First-principles data

According to r2SCAN+rVV10, F-covered Rh(100) at a coverage of 13.9 F atoms/nm², starting from the clean surface (cell area 1.15 nm²) (remark: from a provisional projection; its electronic state is in doubt) has a mean ICOHP per F–Rh bond, added F with 2 Rh neighbours of -2.26 eV and an ICOBI-derived mean bond order of F–Rh bonds formed by added F having 2 Rh in the first coordination shell of 0.26.

At the PBEsol at r2SCAN's lattice level, the Zn–H complex (Zn_Cu–Hᵢ) in cubic cuprous oxide (space group Pn3̄m) (q = 0, point group C1, approximately Cs) (remark: the structure may be metastable in r2SCAN) shows a d(H–Zn) at the defect of 1.641 Å.

At the B3LYP-D4/C-PCM with no outer waters level, the aqueous species La(C₂H₇O₇P₂)(H₂O)₇²⁺ (capped square antiprismatic, singlet, ligand bound by 2 phosphoryl O, protonated at alcohol O and phosphoryl O ×3; ligand, in any protonation state: 1-hydroxyethane-1,1-diphosphonate) shows a d_min(La–Ophosphoryl) of 2.570 Å, a longest bond length from La to the ligand's phosphoryl O of 2.582 Å, a shortest La–OH2 bond length of 2.657 Å and a length of the longest lanthanum–water bond of 2.698 Å.

At the r2SCAN molecular dynamics level, one impact of a neutral 25 eV Kr atom on GaN(0001), with three Cl for every four top Ga atoms (incident along the normal, on a line that passes 1.42 Å from Cl 1.8 Å above the top and 0.16 Å from Ga 0.1 Å below the top, slab at 0 K) (remark: not checked against measurements; one trajectory, not a mean) shows a number of lost slab bonds between the atoms that remain, after relaxing of 6 and a number of new bonds in the slab between the atoms that remain, after relaxing of 7.

According to DD-RSH-CAM + a hydrogenic model with r2SCAN's band mass, a Se dopant on an As site (SeAs) in CuAu-ordered AlGaAs₂ (chemically ordered alloy) (remark: this method missed its lab check) has a (+1/0) thermodynamic transition level above the valence band edge of 2.00 eV and a donor ionization energy (+1/0) of 0.02 eV.

According to r²SCAN, an O atom (of a hydroxyl; neighbours Ga at 1.87 Å (which has 4 O), Ga at 1.96 Å (3 O); H at 0.969 Å; 0.97 Å from the defect) at an O vacancy holding two H (charge +2; as one H on metal and a hydroxyl; the missing O was bonded to 2 Ga and 1 Zn; nearest metals Ga at 1.8 Å, Ga at 1.9 Å, Zn at 3.2 Å, Ga at 3.4 Å and Ga at 3.5 Å) in amorphous Ga-Zn-O with Ga:Zn = 2:1 (remark: such values missed their lab check; a learned potential made the glass; the sign means little, as η is near 1) has a nuclear quadrupole coupling constant C_Q of ¹⁷O of 7.81 MHz and a η_Q of 0.81.

According to RPBE//r2SCAN+rVV10, the etch step *Zn + *SH + HCl(g) → *Zn-Cl + H2S(g) (HCl turning SH into H2S) on zinc-blende ZnS(110), one H₂S per outermost Zn, one in three present as SH + H (cell area 1.22 nm²) (remark: not checked against measurements; the product is barely a minimum; the reference surface relaxed to a lower form) has a reaction energy before product desorption, relative to the separated reactants of 0.53 eV.

According to r2SCAN+rVV10, a short-circuited metal-ferroelectric-metal capacitor with (001)-oriented Pca21 Hf₀.₅Zr₀.₅O₂ and ZrN(110) electrodes (8 cation monolayers, ordered alloy, rock-salt ZrN coherently strained to the film, ideal abrupt single-domain model, polarization with respect to cubic fluorite (Fm-3m), planes numbered starting at the interface P points away from) (remark: not checked against measurements; the electrode is strained by up to 6.4%; an electrode reconstructed) has a layer-averaged cation Bader charge (cation layer 7) of 2.63 e and a layer-averaged cation Bader charge (cation layer 8) of 2.44 e.